Formula & Space group & Method & Remark & Net magnetic moment [μB/atom] \\
\hline
Tl₂HfTe₃ & P2₁/m, monoclinic & HSE06 & - & 0.00 \\
Mg2Fe2ZrTi(PO4)6 & R3 & r2SCAN+U & - & 0.00 \\
alpha-strontium phosphate & R3̄m, rhombohedral & r2SCAN+rVV10 & - & 0.00 \\
Cu₁₆Zn₇MnSn₈Se₂₄S₈ & P1, triclinic & r²SCAN & the magnetic order is undecided & 0.08 \\
beta-strontium orthosilicate & - & r2SCAN+rVV10 & - & 0.00 \\
CdIn₂GeAs₄ & I4̄2m, tetragonal & HSE06+D3 & - & 0.00 \\
Hf₃TaAl₂C₂ & P3m1, trigonal & LDA & - & 0.00 \\
SmInS₃ & Pnma, orthorhombic & HSE06 & 4f moments left out & 0.00 \\